First-principles data

When a C atom (bonded to 2 F, and to 2 Ru of the surface) of intact adsorbed CF2 on bare RuAl(110) surface (surface coverage 1.00 nm⁻²) is calculated with PBEsol ΔSCF on r2SCAN+rVV10 geometries (remark: not checked against measurements; at best metastable, as a reacted form is lower), the ΔE_B(C 1s) relative to C bound to 2 F in CF2(g), with the adsorbate-free work function φ added to the Fermi-referenced E_B is -6.40 eV.

When a C atom (bonded to 2 H, C and Al, and to Ti of the surface) of intact adsorbed AlEt3 on bare TiN(100) surface (surface coverage 0.86 nm⁻²) is calculated with RPBE ΔSCF on r2SCAN+rVV10 geometries (remark: not checked against measurements; the hole is probably overscreened in this small cell), the core-level C 1s binding-energy shift (relative to C bonded to 2 H, C and Al in gaseous AlEt3, after adding the adsorbate-free surface's work function) is -2.06 eV.

When a C atom (bonded to 1 H at 1.08 Å and 3 Si at 1.85 to 1.89 Å; bonded to the added H; 2.2 Å into the 4H-SiC from the interface) at a Si vacancy with added 4 H (charge 0; 1.9 Å into the 4H-SiC from the interface) in a stack of nitrided SiO2 on 4H-SiC(11-20) is calculated with PBEsol ΔSCF on HSE06 geometries (remark: atoms' shifts narrowly missed their lab check; one small model of the interface), the C 1s core-level shift relative to the same atom in the defect-free structure is -0.07 eV, the C 1s core-level shift in the initial-state approximation, with respect to the same atom in the absence of the defect is -0.32 eV and the final-state component of the C 1s CLS vs. the same atom in the defect-free cell is 0.25 eV.

When a C atom (in C9H17HfN2; bonded to H, 2 C and Hf; one of 5 alike) of the adsorbed product of the step HfCp(NMe2)3 → Hf(C5H5)(NMe2)2* + NMe2* on adsorbate-free Si(100) with buckled Si-Si dimers in a p(2×2) arrangement (surface coverage 0.85 nm⁻²) is calculated with PBEsol ΔSCF on r2SCAN+rVV10 geometries (remark: not checked against measurements; the product may have lower forms), the C 1s ΔBE relative to C bound to H, 2 C and Hf in gaseous CpHf[N(CH3)2]3 is 0.11 eV.

When a C atom (bonded to H and 2 C, and to Ni of the surface; one of 2 alike) of intact adsorbed aniline on clean NiSi(010) (Pnma setting, b the shortest axis) (surface coverage 0.89 nm⁻²) is calculated with RPBE ΔSCF on r2SCAN+rVV10 geometries (remark: not checked against measurements; the thin slab distorts; the surface is metastable, as it has a lower form), the C 1s XPS chemical shift, vacuum-referenced by adding the adsorbate-free surface's work function, with respect to C bound to H and 2 C in gas-phase aniline (1.39 and 1.39 Å from its heavy neighbours) is -0.64 eV.

We ran r2SCAN ΔSCF on r2SCAN+rVV10 geometries on a C atom (in C6H18N3Sn; bonded to 3 H and N; C-N 1.41 Å) of reacted Sn(NMe2)4 (split into C6H18N3Sn (on Ru) and C2H6N (on Ru)) on Ru(0001)-p(2×2)-O (θ = 1/4, hcp sites) (surface coverage 0.99 nm⁻²) (remark: not checked against measurements; other products may be lower) and found that its C 1s core-level shift (CLS) from C bonded to 3 H and one N in the isolated Sn(NMe2)4 molecule, aligned to the vacuum level by adding the adsorbate-free slab's work function is -0.73 eV, its initial-state ΔBE of C 1s (reference: C bonded to 3 H and N in Sn(NMe2)4 vapor, work function of the adsorbate-free surface added) is 1.86 eV and its final-state (screening) part of the C 1s shift (relative to C bonded to 3 H and N in gaseous Sn(NMe2)4, after adding the adsorbate-free surface's work function) is -2.59 eV.

When a C atom (in C6H20InN3; bonded to 3 H and N; 1.5 Å above the adsorbate-free surface's top heavy atom; one of 5 alike) of reacted In(NMe2)3 (turned into C6H20InN3 (with H2 from the slab, on O)) on α-cristobalite SiO2(101) with 4.9 Q³ silanols/nm² (surface coverage 0.61 nm⁻²) is calculated with PBEsol ΔSCF on r2SCAN+rVV10 geometries (remark: not checked against measurements; other products may be lower), the core-level C 1s binding-energy shift (relative to C bonded to 3 H and N in gaseous In(NMe2)3) is 1.06 eV.

When a C atom (bonded to 3 H and O) of intact adsorbed MeOH on uncovered (110) face of tantalum (surface coverage 0.81 nm⁻²) is calculated with RPBE ΔSCF on r2SCAN+rVV10 geometries (remark: not checked against measurements; at best metastable, as a reacted form is lower), the core-level C 1s binding-energy shift (relative to C bonded to 3 H and O in gaseous MeOH, after adding the adsorbate-free surface's work function) is -1.36 eV.

When a C atom (bonded to O and Co; C-O 1.15 Å, C-Co 1.73 Å) of intact adsorbed CoCp(CO)2 on am-Al2O3 with a surface F concentration of 7.2 at./nm² (surface coverage 0.90 nm⁻²) is calculated with HSE06 ΔSCF on r2SCAN+rVV10 geometries (remark: not checked against measurements; one small patch, and a learned potential made the glass; the surface is metastable, as it has a lower form; a bond of the surface opens), the core-level C 1s binding-energy shift (relative to C bonded to O and Co in gaseous CoCp(CO)2) is 0.68 eV.

When a C atom (in CH3Ga; bonded to 3 H and Ga) of reacted GaMe3 (split into CH3Ga (on Al and N) and 2 × CH3 (on Al)) on bare AlN(10-10) surface (surface coverage 1.08 nm⁻²) is calculated with r2SCAN ΔSCF on r2SCAN+rVV10 geometries (remark: not checked against measurements; other products may be lower), the ΔBE(C 1s) vs. C bonded to 3 H and Ga in GaMe3(g) is -0.07 eV, the initial-state part of the C 1s shift (relative to C bonded to 3 H and Ga in gaseous GaMe3) is 1.24 eV and the final-state (screening) part of the C 1s shift (relative to C bonded to 3 H and Ga in gaseous GaMe3) is -1.31 eV.

We ran r2SCAN ΔSCF on r2SCAN+rVV10 geometries on a C atom (bonded to 3 H and C; one of 4 alike) of intact adsorbed SiH3(NiPr2) on p(2×1)-O/Mo(110) (0.5 ML, threefold hollow) (surface coverage 0.89 nm⁻²) (remark: not checked against measurements; at best metastable, as a reacted form is lower; the hole is probably overscreened in this small cell) and found that its binding-energy shift ΔE_B of the C 1s level from that of C bound to 3 H and one C in gaseous SiH3(NiPr2) after addition of the adsorbate-free surface's work function φ is -0.71 eV and its final-state contribution ΔE_final to the C 1s BE shift from C bonded to 3 H and C in gaseous SiH3(NiPr2) (vacuum-referenced by adding the adsorbate-free surface's work function) is -1.49 eV.

We ran HSE06 ΔSCF on r2SCAN+rVV10 geometries on a C atom (in C2H5; bonded to 3 H and C) of reacted ZnEt2 (split into C2H5Zn (on As) and C2H5 (on Ga)) on bare GaAs(110) surface (surface coverage 0.74 nm⁻²) (remark: not checked against measurements; other products may be lower) and found that its core-level C 1s binding-energy shift (relative to C bonded to 3 H and C in gaseous ZnEt2) is -1.09 eV.